Simulation summary

formula, space group, theory, remark, computed minimum direct band gap [eV]
NaHoCl4, P2/c, hybrid DFT (HSE06), 4f levels left out, 6.29
LiCaPO4, P6_1, hybrid DFT (HSE06), -, 7.26